Calculated properties

Calculations on Ti3GaCN [P-3m1] with PBEsol+DMFT yield a largest lasting moment of a d shell in the paramagnet of 0.135 μB and a largest instantaneous moment of a d shell of 1.539 μB.